Calculated properties

Calculations on the gas-phase reaction RuCp2 + Si(OH)(NH2)3 → Ru(OSi(NH2)3)Cp + CpH (second reactant: a molecular model of a silanol on nitride; surface modeled: silicon nitride) with transition-state theory with Eckart tunneling on r²SCAN-D4//ωB97X-D3(BJ) (remark: not checked against measurements; another of the model's groups binds in the highest saddle, which may lie too low; part of the path wasn't followed, so the barrier may be higher) yield a log10 k_HPL at 100 °C (k in cm³/molecule/s) of -36.2, a log10 k_HPL at 200 °C (k in cm³/molecule/s) of -31.8, a log10 k_HPL at 300 °C (k in cm³/molecule/s) of -28.9 and a log10 k_HPL at 400 °C (k in cm³/molecule/s) of -26.8. Calculations on the gas-phase proton-transfer reaction TaF₅ + HI → TaF₄I + HF with transition-state theory with Eckart tunneling on PW6B95-D3(BJ)//ωB97X-D3(BJ) (remark: the same calculation in ωB97M-V missed its lab check on rates) yield a log10 k_HPL at 100 °C (k in cm³/molecule/s) of -18.7, a log10 k_HPL at 200 °C (k in cm³/molecule/s) of -17.5, a log10 k_HPL at 300 °C (k in cm³/molecule/s) of -16.7 and a log10 k_HPL at 400 °C (k in cm³/molecule/s) of -16.1. Calculations on the gas-phase reaction HfI4 + cyclo[OSiH2OSiH2] → Hf(OSiH2OSiH2I)I3 (second reactant: a molecular model of a siloxane ring of two Si; surface modeled: silica) with transition-state theory with Eckart tunneling on PW6B95-D3(BJ)//ωB97X-D3(BJ) (remark: not checked against measurements; overstated, as the saddle lies below the reactants) yield a log10 k_HPL at 100 °C (k in cm³/molecule/s) of -9.6, a log10 k_HPL at 200 °C (k in cm³/molecule/s) of -9.8, a log10 k_HPL at 300 °C (k in cm³/molecule/s) of -10.2 and a log10 k_HPL at 400 °C (k in cm³/molecule/s) of -10.7. Calculations on the gas-phase ligand exchange Ni(CH2CHCH2)Cp + AlCl3 → Ni(CH2CHCH2)Cl + AlCpCl2 with transition-state theory with Eckart tunneling on ωB97M-V//ωB97X-D3(BJ) (remark: not checked against measurements; in ωB97M-V at 300 °C it's limited by the products' separation, so only an upper bound; overstated, as the saddle lies below the reactants) yield a log10 k_HPL at 100 °C (k in cm³/molecule/s) of -21.2, a log10 k_HPL at 200 °C (k in cm³/molecule/s) of -18.4, a log10 k_HPL at 300 °C (k in cm³/molecule/s) of -16.5 and a log10 k_HPL at 400 °C (k in cm³/molecule/s) of -15.2.